Computed values

A Si dangling bond (backed by three Si, a centre of the Pb family) near the interface of SiO2 on Si(001) (0.9 Å into the Si from interface 1, total charge 0, reaction: Si-Cl + H2O → Si-OH + HCl) was studied in HSE06 (remark: one path at one site in one model; more than one step, with one saddle converged; not checked against measurements), where its saddle-point energy measured from the neutral passivated site and a gas-phase H$_{2}$O molecule at infinite separation equals 1.65 eV.
Within r2SCAN+rVV10, a near-interface Si dangling bond with three C neighbours at nitrided SiO$_{2}$ on the (0001) and (000-1) faces of 4H-SiC (0.7 Å into the 4H-SiC from interface 1, the Si face, (0001), of 4H-SiC against nitrided SiO2, total charge 0, reaction: Si-F + H2O → Si-OH + HF) (remark: one path at one site in one model; an end point may not be fully relaxed; not checked against measurements) is found to have a saddle-point energy measured from the neutral passivated site and a gas-phase H$_{2}$O molecule at infinite separation of 1.28 eV and a final-state energy relative to the isolated neutral passivated site and gas-phase H$_{2}$O of -0.20 eV.